Calculated properties

a Se vacancy with added 2 H near the interface of amorphous HfO2 on monolayer WSe2, 1.6 Å into the monolayer WSe2 from interface 1 by HSE06+D3(BJ) (remark: one site in one model; this method missed its lab check) → E(+2/+1) − Ev, 1L-WSe₂ 0.36 eV, E(+1/0) − Ev, 1L-WSe₂ 0.65 eV, E(0/-1) − Ev, 1L-WSe₂ 1.10 eV
onefold-coordinated O atom bonded to a single Al near the interface of amorphous Al₂O₃ on monolayer WSe₂, 1.2 Å into the amorphous Al2O3 from interface 2 by HISS (remark: one site in one model; one charge is only metastable; the defect moves or rebonds away from this site; not converged with the cell's size; the same calculation in HSE06 missed its lab check) → E(+1/-1) − Ev, 1L-WSe₂ -1.04 eV